First-principles data

## Sn₃InNi₂ (space group P4̄m2)
DFT (PBEsol) results
average DOS within approximately ±0.4 eV of the Fermi level: 0.360 states/eV per atom
total energy with respect to the Pn3̄m-ordered phase: 1.309 meV atom⁻¹

## MoW₅N₆ (space group P3m1), (0001) in-plane biaxial strain of +2%, no out-of-plane cell relaxation
HSE06 hybrid DFT results
average DOS within approximately ±0.4 eV of the Fermi level: 0.587 states/eV per atom

## Sn₇Co₂La₃ (space group Cmmm)
DFT (PBEsol) results
average DOS within approximately ±0.4 eV of the Fermi level: 0.624 states/eV per atom

## Sn₄ZnAlIn₄Mg₂ (space group I222), ε_biax = -1% in the (010) plane
DFT (PBEsol) results
average DOS within approximately ±0.4 eV of the Fermi level: 0.370 states/eV per atom
⟨σ_∥⟩ (tension positive): -0.983 GPa

## PdCo₂Fe₄Mn (space group I4/mmm)
DFT (PBEsol) results
average DOS within approximately ±0.4 eV of the Fermi level: 0.988 states/eV per atom
DOS spin polarization near E_F: -27.60 %
maximum spin magnetic moment on a single atom: 2.751 Bohr magnetons

## tetragonal pentamolybdenum trisilicide, +1.5% uniaxial strain parallel to [110]
DFT (PBEsol) results
average DOS within approximately ±0.4 eV of the Fermi level: 0.653 states/eV per atom
strain energy: 3.499 meV atom⁻¹
stress along the uniaxial loading direction (positive for tension): 5.355 GPa

## InGa6N4As3 (space group R3m), -1% biaxial strain in the (0001) plane
rev-vdW-DF2 results
average DOS within approximately ±0.4 eV of the Fermi level: 0.117 states/eV per atom

## NbCr₂TiO₈ (space group C222), at p = 1.5 GPa
v2-sregTM results
average DOS within approximately ±0.4 eV of the Fermi level: 0.201 states/eV per atom
DOS spin polarization near E_F: 99.89 %
maximum spin magnetic moment on a single atom: 2.384 Bohr magnetons

## Co2Ga2S5 (space group P63/mmc)
r2SCAN+rVV10 results
average DOS within approximately ±0.4 eV of the Fermi level: 0.243 states/eV per atom
DOS spin polarization near E_F: 69.31 %
maximum spin magnetic moment on a single atom: 1.100 Bohr magnetons

## Ru₃NbO₈ (space group C2/m), at p = 5 GPa
DFT-LDA results
average DOS within approximately ±0.4 eV of the Fermi level: 0.657 states/eV per atom

## Au8Zn2Tl (space group C2/m)
r2SCAN meta-GGA results
average DOS within approximately ±0.4 eV of the Fermi level: 0.252 states/eV per atom

## Al₃NiNb₂ (space group P6₃/mmc), ε_biax = -2.4% in the (101̄0) plane
AM05 results
average DOS within approximately ±0.4 eV of the Fermi level: 0.458 states/eV per atom

## Ge5Se6 (space group R-3m)
rev-vdW-DF2 results
average DOS within approximately ±0.4 eV of the Fermi level: 0.463 states/eV per atom

## La2Co17 (space group R-3m)
HSE06 hybrid DFT results
average DOS within approximately ±0.4 eV of the Fermi level: 0.305 states/eV per atom
DOS spin polarization near E_F: -31.30 %
maximum spin magnetic moment on a single atom: 2.107 Bohr magnetons

## PbSnPd₆Mg₄ (space group C2/m)
rev-vdW-DF2 results
average DOS within approximately ±0.4 eV of the Fermi level: 0.366 states/eV per atom

## Ni₂Pt₅Ge₄ (space group P3m1)
r2SCAN meta-GGA results
average DOS within approximately ±0.4 eV of the Fermi level: 0.365 states/eV per atom

## PtIrRu₄W₂ (space group P1)
HISS results
average DOS within approximately ±0.4 eV of the Fermi level: 0.264 states/eV per atom

## Mo₃TiSe₇Te (space group P3m1)
rev-vdW-DF2 results
average DOS within approximately ±0.4 eV of the Fermi level: 0.235 states/eV per atom

## MoSnS₄ (space group I4₁md)
DFT (PBEsol) results
average DOS within approximately ±0.4 eV of the Fermi level: 0.541 states/eV per atom

## NiCo₃Lu₂Si₄ (space group I2₁2₁2₁)
HISS results
average DOS within approximately ±0.4 eV of the Fermi level: 0.325 states/eV per atom

## ordered MgYRh₂Sn₀.₅Si₁.₅ (space group C2/m)
HISS results
average DOS within approximately ±0.4 eV of the Fermi level: 0.336 states/eV per atom

## Zr₂HfN₃ (space group P2₁/m)
r2SCAN meta-GGA results
average DOS within approximately ±0.4 eV of the Fermi level: 0.305 states/eV per atom
Voigt–Reuss–Hill shear modulus: 160.5 GPa
VRH Young's modulus: 401.2 GPa
isotropic Poisson ratio (VRH): 0.250
longitudinal sound speed in the polycrystalline material: 7.169 km s⁻¹
transverse acoustic velocity v_T in polycrystalline form: 4.140 km s⁻¹

## ordered CaLaSb₀.₇₅As₀.₂₅ (space group Amm2), in the unit cell of Ba₄La₄Sb₃As
HSE06 hybrid DFT results
average DOS within approximately ±0.4 eV of the Fermi level: 0.620 states/eV per atom

## Sn3Hg3S2Te4 (space group Pm)
DFT (PBEsol) results
average DOS within approximately ±0.4 eV of the Fermi level: 0.298 states/eV per atom

## Ni₉Pt₂Co (space group P3̄m1), ε_biax = +1% in the (0001) plane
SOGGA11 results
average DOS within approximately ±0.4 eV of the Fermi level: 1.543 states/eV per atom
DOS spin polarization near E_F: -54.33 %
maximum spin magnetic moment on a single atom: 1.799 Bohr magnetons

## Ba4NiAgO8 (space group Cmmm), +2% uniaxial strain along [100]
DFT-LDA results
average DOS within approximately ±0.4 eV of the Fermi level: 0.856 states/eV per atom
DOS spin polarization near E_F: -19.16 %
maximum spin magnetic moment on a single atom: 0.337 Bohr magnetons

## ordered MoPtSe₃.₅Te₀.₅ (space group P3m1)
r2SCAN+rVV10 results
average DOS within approximately ±0.4 eV of the Fermi level: 0.482 states/eV per atom

## Hf5Al4 (space group P63/mcm)
DFT (PBEsol) results
average DOS within approximately ±0.4 eV of the Fermi level: 0.795 states/eV per atom

## AlFe₁₄Mn (space group Cmmm), +0.5% uniaxial strain parallel to [001]
r2SCAN meta-GGA results
average DOS within approximately ±0.4 eV of the Fermi level: 0.733 states/eV per atom
DOS spin polarization near E_F: -14.99 %
maximum spin magnetic moment on a single atom: 2.591 Bohr magnetons

## Ni₆MnFe₅ (space group Immm)
TM results
average DOS within approximately ±0.4 eV of the Fermi level: 0.829 states/eV per atom
DOS spin polarization near E_F: -13.52 %
maximum spin magnetic moment on a single atom: 2.882 Bohr magnetons

## IrLa₂O₅ (space group I4/m)
SOGGA results
average DOS within approximately ±0.4 eV of the Fermi level: 0.598 states/eV per atom

## ordered Sr₀.₂₅Ca₁.₇₅Ni (space group P1), ε_biax = +1.5% in the (100) plane
r2SCAN meta-GGA results
average DOS within approximately ±0.4 eV of the Fermi level: 0.795 states/eV per atom
strain energy: 1.833 meV atom⁻¹
⟨σ_∥⟩ (tension positive): 0.617 GPa